- Ag₄OF₂ (No. 12), (310)-oriented surface, top layer Ag, then F, Ag and O: DFT-r2SCAN Δz of surface Ag (positive away from the slab center) -0.14 Å
- Ru₂NbY₂ (No. 71), (001)-oriented surface, top layer Y, then NbRu₂: DFT-r2SCAN Δz of surface Y (positive away from the slab center) -0.24 Å